a-InGaZnO4 at a low density of 5.24 g/cm³, O atom (bonded to 2 In and 1 Zn; 3.81 Å from the defect) at an O vacancy holding one H (charge -1; as H on metal; the missing O was bonded to 2 In, 1 Ga and 1 Zn; nearest metals Zn at 1.8 Å, Ga at 1.9 Å, In at 2.0 Å, In at 2.6 Å and In at 3.8 Å) / LAK on r2SCAN geometries (remark: such values missed their lab check; a learned potential made the glass; it may ionize in a larger cell; metals trap two of the electrons, and in HSE06 such forms are almost never as stable as charge +1) / ¹⁷O NMR quadrupolar coupling parameter C_Q: 4.62 MHz